- Ca3Hg3As2P (P-6): PBE volume per atom 24.4 Å³/atom
- IrPtSi2 (Pmc2_1): PET-OMat-S (machine-learned potential) (remark: without LO-TO splitting) highest Γ-point phonon frequency 425 cm-1
- ordered K0.5Na0.5Al0.5Ga0.5Te2 (I222): r2SCAN harmonic average of the effective mass of holes over crystal directions 0.563 mₑ
- ordered InP0.5Sb0.5 (P3m1): PBEsol lattice parameter a 4.368 Å, lattice constant c 7.220 Å
- SrSc2HfGe2 (I4mm): PBE calculated band-gap energy 0.00 eV
- Au3Ag(0 1 0) surface (C2/m), 4.3 Å thick film: PBEsol surface energy σ 1.28 J m⁻²
- KLaHf2O6 (I-42m): PBEsol lowest zone-center optical phonon frequency (negative if imaginary) -90.73 cm-1
- ScBiAl2O6 (P4_2/mcm): SevenNet-0+D3(BJ) (machine-learned potential) volume per atom 10.2 Å³/atom
- InGa3Al2N6 (P3m1), neutral Ga vacancy (site 1 of 3), 36-atom cell: PBEsol+D3 (remark: doubtful: the moment doesn't fit the electron count, so bands are partly filled on this k-mesh) total spin magnetic moment of the cell 2.125 μB, maximum site-projected spin moment 0.723 μB
- MgCr2O4 (I4_1/amd), neutral vacant Mg site (Va_Mg), cell size N_atoms = 28: r2SCAN total spin magnetic moment of the cell 0.001 μB, maximum site-projected spin moment 2.782 μB
- MgAu2Al (P63/mmc), (10-10) surface, 11.5 Å film: r2SCAN+D3(BJ)-ATM work function 4.17 eV
- Bi2O2Se (I4/mmm), neutral O interstitial (O_i), cell size N_atoms = 25: PBE calculated largest gap near EF 0.380 eV, calculated gap between the highest occupied and lowest unoccupied levels 0.380 eV
- BaZnAsF (P4/nmm), neutral As vacancy, 32-atom cell: r2SCAN mean radial displacement of the defect's first coordination shell (positive outward) -0.157 Å, maximum host-atom displacement 0.158 Å
- PdAuSn8 (C222): PBEsol formation energy per atom -0.21 eV/atom
- MnCoFe4O8 (F-43m): PBE density 5.614 g/cm³, lattice parameter a 8.196 Å, average nearest-neighbor distance around Mn (CN = 4) 1.964 Å; vs experimental value: Mn0.5Co0.5Fe2O4 (alloy, spinel, Fd-3m): density = 5.18 g/cm³ (powder, X-ray density, ball milled from metal oxides, minor impurity phase, X-ray diffraction)
- Na2CoSnO4 (C2/m), neutral vacant O site (Va_O) (next to 2 Co, 3 Na and 1 Sn), cell size N_atoms = 32: PBE mean radial displacement of the defect's first coordination shell (positive outward) 0.034 Å, maximum host-atom displacement 0.223 Å
- CuPt-type In0.5Al0.5P(11-20) surface, 4.0 Å thick film: PBEsol+D3(BJ) EA 3.71 eV
- Si2CGe (R3m): PET-MAD-S 1.6 (machine-learned potential) formation energy per atom 0.38 eV/atom
- ordered GaP0.75As0.125Sb0.125 (Cm): MACE-MPA-0 (machine-learned potential) formation energy per atom -0.36 eV/atom
- VBGe2(11-20) surface (P3m1), 5.4 Å thick film: PET-MAD-S 1.6 (machine-learned potential) surface energy σ 0.64 J m⁻²
- TiHfCN (R3m): r2SCAN formation energy per atom -1.52 eV/atom
- HfSn2S5Se (P3m1), Sb substituting for S (Sb_S) (site 1 of 5), x_Sb = 20%: r2SCAN+rVV10 calculated gap between the highest occupied and lowest unoccupied levels 0.000 eV
- C15 SrPt2, Ba substituting for Sr (Ba_Sr), 1/8 substitution: rev-vdW-DF2 D(E) averaged from about 0.4 eV below to about 0.4 eV above EF 0.569 states/eV per atom
- Bi-I(0001) surface, 3.9 Å thick film: LDA (remark: doubtful: it includes the strain energy of another functional's geometry) surface energy σ 0.29 J m⁻²; vs experimental value: Bi (phase not stated): mean surface energy = 0.501 J/m² (509 to 518 K)
- LiBiO3(11-20) surface (R-3c), 5.4 Å thick film: SevenNet-0+D3(BJ) (machine-learned potential) surface energy σ 1.16 J m⁻²
- ZrTi3O8 (P1): GFN1-xTB (tight binding) (remark: doubtful: it relaxed to a cell whose proportions differ from the given one's by over 8%) volume per atom 11.3 Å³/atom
- Y2Sc3Al2InN8 (Pmm2): PBE (remark: doubtful: the cell and its end members may not have kept one structure) mixing energy relative to Y2Sc3In3N8 and Y2Sc3Al3N8 in the Pmm2 structure 12.86 meV per atom
- SrH2(1 1 1) surface (Fm-3m), 10.2 Å thick film: r2SCAN EA 2.35 eV
- L10 CoPt (P4/mmm), (110) surface, 7.6 Å film: PBE net magnetization 1.20 μB per atom
- SnGeSi4O12 (C2): PBE volume per atom 14.2 Å³/atom
- Ag6AsPS6 (R3): PBEsol me* 0.45 mₑ
- ordered MgSi0.5Ge0.5O3 (R3): PW91 (remark: doubtful: it includes the strain energy of another functional's geometry) mixing energy relative to MgGeO3 and MgSiO3 in the R-3 structure 6.119 meV per atom